Computed values

the complexation of aqueous [Sb(OH)3] by C3H4O4 to form [Sb(C3H2O4)(OH)(H2O)] with loss of H2O (ligand, in any protonation state: malonate) was studied in ωB97M-V/C-PCM//B3LYP-D4 with no outer waters (remark: not checked against measurements, and ωB97M-V/SMD's mean absolute error on binding constants is 8.1 log units), where its decadic logarithm of Keq at 25 °C equals -0.4. Within DFT (r2SCAN), the boron-vacancy pair (B_Si–V_N) in beta-Si3N4 (charge 0, Cs symmetry, local vibrational mode: the only one, mainly a stretch of N-B) (remark: may lie within the host's longitudinal optical band) is found to have a ¹¹B→¹⁰B isotope shift of the harmonic frequency for the defect's B atom of 29.9 cm-1 and an isotopic shift in harmonic frequency on replacing ¹⁴N with ¹⁵N at a site 1.47 Å from the defect's B of -9.8 cm-1. Within r2SCAN+rVV10//rev-vdW-DF2, a 1,3-cyclohexadiene overlayer on ruthenium(10-11) (0.93 nm² cell, chd: 1,3-cyclohexadiene) (remark: not checked against measurements; at best metastable in rev-vdW-DF2) is found to have an average chemisorption or physisorption energy per adsorbate at 1.1 per nm², negative if bound of -3.18 eV. Within hybrid DFT (HSE06), a strontium-on-indium substitution in ZnInGaO4 (R3m) (remark: a lower state may be missing; a further charge may be stable; not checked against measurements) is found to have an upper limit of the stable charge-state range of 0.00 e and a lowest value of q among the stable charge states of -1 e. A nitrogen interstitial defect in CuAl2 (I4/mcm) was studied in PBEsol + defect scattering theory (remark: not checked against measurements), where its isotropic average of the dilute-limit defect resistivity per at.% equals 9.85 μΩ cm per at.%. Within B3LYP-D4/C-PCM, the first transition state in the aqueous cleavage of the Si-N bond of Si(NH2)2-NH in the ring Si(NH2)2NH(SiH2NH) (a cluster model of silicon nitride) by F⁻ (3 further explicit waters, etchant at 1 mol/L, associative path; at this point: Si-F forms) is found to have a length of the Si–N bond to the leaving group of 1.764 Å, an unsigned wavenumber of the imaginary mode of 108 cm-1, a silicon–fluorine separation along the forming bond of 2.486 Å and an angle between the incoming and leaving groups at the reaction center of 167 °. a free pair of neutral arsenic and rhenium atoms (lowest electronic state found, the interaction energy over the bare nuclei's repulsion) was studied in scalar-relativistic r2SCAN (remark: not checked against measurements), where its screening function at an interatomic distance of 0.8 Å equals 0.0111 and its screening function at an interatomic distance of 0.9 Å equals 0.00764. an oxygen vacancy close to the Si(001)–SiO2 interface in structural model 2 (1.4 Å into the Si from interface 1, total charge 0, reaction: Si-Si + H2 → Si-H + H-Si) was studied in r2SCAN + harmonic transition-state theory (remark: one path at one site in one model; may include a change elsewhere in the stack; only H's modes are counted; no tunnelling; not checked against measurements), where its ratio of reverse rate constants for H and D, kr(H)/kr(D), at 125 °C equals 2.7 and its ratio of reverse rate constants for H and D, kr(H)/kr(D), at 400 °C equals 1.9. a free pair of neutral oxygen and krypton atoms (lowest electronic state found) was studied in scalar-relativistic r2SCAN, where its gap from the lowest to the next electron configuration found with the atoms 0.2 Å apart equals 0.82 eV, its gap from the lowest to the next electron configuration found with the atoms 0.25 Å apart equals 0.98 eV, its gap from the lowest to the next electron configuration found with the atoms 0.4 Å apart equals 0.31 eV, its gap from the lowest to the next electron configuration found with the atoms 0.5 Å apart equals 0.02 eV, its gap from the lowest to the next electron configuration found with the atoms 2 Å apart equals 0.37 eV and its gap from the lowest to the next electron configuration found with the atoms 2.4 Å apart equals 0.68 eV. Si substituting for Co at the coincidence interface of Si-terminated CoSi2(111) with Ru(0001) (one antisite atom per 0.86 nm², matched at 7:13 surface cells, rotated by 5.2°, Ru strained by 2% and 2%) was studied in RPBE (remark: not checked against measurements; an idealized interface, with no sites tried inside the Ru), where its E_seg,min (from a substitutional site in bulk CoSi2, negative if bound) equals -0.98 eV. A tungsten interstitial defect in ferroelectric LiNbO3 (R3c) was studied in G₀W₀@r2SCAN + r2SCAN relaxation energies (remark: a lower state may be missing; spin-orbit coupling matters here, and is left out; less sure for a partly filled d or f shell; the host's gap is unsure; the guest may have taken a host atom's site; not converged with the cell's size; not checked against measurements), where its (+2/0) transition level above the valence band equals 4.17 eV. The reaction PH3(g) → PH2* + H* (dissociative adsorption) at the two atoms of one dimer (bare Si and bare Si) on clean Si(001)-2×1, with one Ga atom in the nearest like top site that isn't bonded to the site (2.36 nm² cell) was studied in transition-state theory on RPBE//r2SCAN+rVV10 (remark: r2SCAN+rVV10 missed its lab check on barriers), where its log10(rate/s⁻¹) per free site from the gas at 1 Torr, 400 °C equals 1.7, its log10(rate/s⁻¹) per free site from the gas at 1 Torr, 600 °C equals 1.9, its log10(rate/s⁻¹) per free site from the gas at 1 Torr, 800 °C equals 2.0 and its log10(rate/s⁻¹) per free site from the gas at 1 Torr, 1000 °C equals 2.2. Within rev-vdW-DF2, S substituting for Si at the coincidence interface of tetragonal MoSi2(110) with two sheets of graphene (one solute atom per 0.71 nm², matched at 4:13 surface cells, rotated by 13.9°, graphene strained by 2.1% and 1.8%) (remark: not checked against measurements; an idealized interface, with no sites tried inside the graphene; the solute relaxes over 1 Å off that site) is found to have an E_seg,min (from a substitutional site in bulk MoSi2, negative if bound) of -1.78 eV. gaseous GeCl4(PMe3) (name: tetrachloro(trimethylphosphine)germanium) was studied in binary-encounter-Bethe (BEB) theory on Hartree-Fock orbitals with an ωB97M-V threshold (remark: not checked against measurements), where its electron collisional ionisation rate coefficient in a Maxwellian plasma with kT_e = 2 eV equals 5e-16 m³/s, its electron collisional ionisation rate coefficient in a Maxwellian plasma with kT_e = 3 eV equals 4.5e-15 m³/s, its electron collisional ionisation rate coefficient in a Maxwellian plasma with kT_e = 5 eV equals 3.3e-14 m³/s and its electron collisional ionisation rate coefficient in a Maxwellian plasma with kT_e = 10 eV equals 1.8e-13 m³/s. the dissociation of SiHI2* into SiHI* and I* on Si-terminated hexagonal MoSi2(10-11) was studied in harmonic transition-state theory on rev-vdW-DF2 (remark: this method missed its lab check on barriers; the surface itself rearranges; an adsorbate has partly split), where its log10 of the forward rate coefficient in s⁻¹ at 200 °C equals 10.9, its log10 of the forward rate coefficient in s⁻¹ at 300 °C equals 11.2 and its log10 of the forward rate coefficient in s⁻¹ at 400 °C equals 11.4. gaseous HfF(NH2) (name: amidofluorohafnium) was studied in ωB97X-D3(BJ), where its energy of zero-point vibrations equals 0.696 eV, its lowest harmonic vibrational frequency equals 101 cm-1 and its highest harmonic vibrational frequency equals 3655 cm-1. Within rev-vdW-DF2, the reaction Al(C2H5)3Br* → Al(C2H5)2Br* + C2H5* on Al/Sc-terminated Al3Sc(111) (remark: this method puts whole depositions too far uphill) is found to have a ΔEr (each adsorbed species calculated separately) of -0.64 eV. atomic F adsorbed on GaN(0001), with NH2 on three in four of the top Ga atoms and NH3 on the rest (coverage 0.95 per nm²) was studied in r2SCAN+rVV10 (remark: the slab has an unscreened polarization field; at best metastable, as a reacted form is lower in r2SCAN+rVV10), where its shortest hydrogen bond donated by surface N-H groups, H···F distance equals 1.33 Å. Within r2SCAN+rVV10, the etch step (*Ge)2(*GeH)SiF + HF(g) + H2O(g) → (*Ge)(*GeH)SiF2 + *GeH + H2O(g) (HF breaking the Si-Ge back bond, with H2O as the proton's relay; Ge in place of three of the site's Si neighbours) on mono-H-terminated Si(100)-(2×1) (one H bonded to each dimer atom) (1.18 nm² cell) (remark: the saddle covers only a later part of the step) is found to have a lower bound on ν‡, the imaginary frequency at the saddle point of 190 cm-1. Al-substituted 3C-SiC (F-43m) at a doping level of 1.8×10²¹ atoms/cm³ (3.7% of C lattice positions) (periodic array of neutral dopants, at the undoped r2SCAN lattice, no spin-orbit coupling) was studied in TASK on r2SCAN geometries (remark: not checked against measurements; the valence band edge is ill-defined), where its doping-induced shift of the lowest level of the split valence band edge (majority spin) equals -0.261 eV, its spectral weight carried by the lowest level split from the top of the valence band, for majority spin equals 75 %, its doping-induced shift of the second-lowest level of the split valence band edge (majority spin) equals 1.654 eV and its spectral weight of the second-lowest VBM-derived level (majority spin) equals 18 %. Within CCSD(T)//ωB97X-D3(BJ), the gas-phase dissociative electron attachment e⁻ + tBuCHO → CH3C(CH2)(CH3)CHO + H⁻ (parent molecule: 2,2-dimethylpropanal) (remark: not checked against measurements) is found to have an Eth (thermochemical, 0 K) of 3.59 eV. Within ωB97X-D3(BJ), the reactant complex of the gas-phase ligand exchange NbCl5 + Al(C2H5)3 → Nb(C2H5)Cl4 + Al(C2H5)2Cl (singlet) is found to have an aluminum–chlorine distance for the bond that the reaction forms of 2.54 Å and a Mayer bond order of the Al–Cl bond formed in the reaction of 0.34. An Al atom (bonded to 2 C, and to 2 Ru of the surface) of intact adsorbed AlHMe2 on bare RuAl(110) (coverage 1.00 per nm²) was studied in r2SCAN ΔSCF on r2SCAN+rVV10 geometries (remark: its lab check passed, but had no case like this; partly dissociated, with a bond stretched by over 18%; at best metastable, as a reacted form is lower), where its Al 2p3/2 relative binding energy (substrate line set to zero) equals 0.19 eV, its initial-state contribution to the substrate-referenced aluminum 2p3/2 binding-energy shift equals -0.14 eV and its final-state component of the Al 2p3/2 CLS (referenced to the substrate line) equals 0.33 eV. Within transition-state theory on optB88-vdW//r2SCAN+rVV10, the reaction O-H* + Ru(tmm)(CO)3 → O-Ru(CO)3(tmm·H)* (Ru(tmm)(CO)3 = tricarbonyl(trimethylenemethane)ruthenium) at a full inhibitor layer of bis(dimethylamino)dimethylsilane (bound by SiMe2(NMe2)2 + H* → SiC4H12N* + C2H7N; 2.3 per nm²), less one molecule per cell, on hydroxylated m-ZrO2(-111), bridging OH coverage 4.5 nm⁻² (1.33 nm² cell, gas at 10 Pa) (remark: not checked against measurements; the product can fall back, so it assumes a further step that takes 1 s; with estimated vibrations) is found to have a log₁₀ of the net reaction rate per surface site (s⁻¹) at 150 °C, side reactions ignored of -7.6, a log₁₀ of the net reaction rate per surface site (s⁻¹) at 250 °C, side reactions ignored of -8.5 and a log₁₀ of the net reaction rate per surface site (s⁻¹) at 350 °C, side reactions ignored of -9.3.